r²SCAN run on (010)-oriented CdZn2O3 surface (Cc, monoclinic) finished: ionization potential (IP) = 5.69 eV
r²SCAN run on Ca2HfO4 (Pbam, orthorhombic) finished: volume = 13.1 Å³ per atom
r²SCAN run on chalcopyrite lithium indium selenide finished: theoretical VBM–CBM gap = 2.12 eV; vs measured: LiInSe2 (Pna21): band gap = 2.85 eV
GGA-PBEsol run on Zr5Sn3 (P63/mcm) finished: B0 = 114 GPa
r²SCAN run on Hf2ZrN4 (I-42d) finished: B0 = 209 GPa
r2SCAN+rVV10 run on YAlSe3 (Ama2, orthorhombic) finished: volume = 28.8 Å³ per atom
r²SCAN run on Sr2LuRuO6 (P21/c, monoclinic) finished: B0 = 156 GPa
r²SCAN run on (01-11)-oriented α-boron trioxide surface finished: ionization potential (IP) = 8.48 eV
r²SCAN run on (310)-oriented Ta4NiGa surface (P4/nbm, tetragonal), no spin finished: workfunction = 4.30 eV
r²SCAN run on Li2RhGa (F-43m, cubic) finished: formation enthalpy = -0.49 eV atom⁻¹
r²SCAN run on spinel MnCr2S4 (Fd-3m), (310) surface (remark: may be polar) finished: surface energy σ = 0.93 J/m2
r²SCAN run on Ba4GdCu3O9 (Pm-3n, cubic) finished: formation enthalpy = -2.24 eV atom⁻¹